AgCd5 in I4/mcm was studied in DFT-r2SCAN, where its density of states within about 0.4 eV of the Fermi level equals 0.300 states/eV per atom.
Within DFT-r2SCAN, CrPd8 in I4/mmm (spins alternating (001) planes) is found to have a density of states within about 0.4 eV of the Fermi level of 1.259 states/eV per atom and a largest spin moment on one atom of 3.176 μB.
Within DFT-r2SCAN, NiAu2 in Cmmm (Cmmm order) (remark: doubtful) is found to have a density of states within about 0.4 eV of the Fermi level of 1.183 states/eV per atom.
Ga2Al4N3As3 in Cm (+1% uniaxial strain along [010]) was studied in DFT-PBEsol, where its density of states within about 0.4 eV of the Fermi level equals 0.118 states/eV per atom, its energy relative to the unstrained cell equals 0.668 meV/atom and its uniaxial stress, positive in tension equals 1.371 GPa.